Calculations on BiAs2S4 (P1) with r2SCAN and r2SCAN+rVV10 (remark: signs depend on the cell's orientation) yield an electronic term of the EO tensor element r22 of -1.55 pm/V, an electronic term of the EO tensor element r33 of -4.08 pm/V, an electronic term of the EO tensor element r42 of -1.32 pm/V, an electronic term of the EO tensor element r51 of -0.82 pm/V, an electronic term of the EO tensor element r11 of 0.59 pm/V and an electronic term of the EO tensor element r43 of 1.13 pm/V.

With DFT-r2SCAN, we obtain for chromium titanium vanadium selenide (CrTiVSe4) (Cm) (T/K = 300) a frequency at which the normalised accumulated lattice thermal conductivity for 100 nm crystallites reaches 50% of 73 cm⁻¹ and a frequency at which the normalised accumulated lattice thermal conductivity for 100 nm crystallites reaches 90% of 145 cm⁻¹.

Calculations on orthorhombic Ca2Ge with DFT-r2SCAN (remark: without LO-TO splitting) yield a highest optical phonon frequency at Γ of 231 cm⁻¹.

Calculations on AlCuGeS4 (I-4) with DFT-r2SCAN (remark: without LO-TO splitting) yield a highest optical phonon frequency at Γ of 436 cm⁻¹.

With DFT-r2SCAN, we obtain for YAuO3 (P21/m) (at 300 K) a median group velocity of heat-carrying phonons along the direction of lowest thermal conductivity of 1.5 km/s and a median lifetime of heat-carrying phonons along the direction of lowest thermal conductivity of 16 ps.

Calculations on potassium iridium fluoride (K2IrF6) (P-3m1) with DFT-r2SCAN yield a K root mean square displacement (1D RMSD) at 0 K of 0.065 Å, an Ir root mean square displacement (1D RMSD) at 0 K of 0.035 Å and a F root mean square displacement (1D RMSD) at 0 K of 0.072 Å.

Calculations on Heusler alloy TiRu2Ge with DFT-r2SCAN (remark: may be too low, without LO-TO splitting) yield a max. phonon frequency of 364 cm⁻¹.

Calculations on mobile electrons in copper magnesium indium sulfide (CuMg2InS4) (I-42m) with r2SCAN with spin–orbit coupling yield an absolute Seebeck coefficient S(T = 300 K) at doping level N = 1e+18 cm⁻³ of -308 μV K⁻¹, an absolute Seebeck coefficient S(T = 300 K) at doping level N = 1e+19 cm⁻³ of -133 μV K⁻¹ and an absolute Seebeck coefficient S(T = 300 K) at doping level N = 1e+20 cm⁻³ of -37 μV K⁻¹.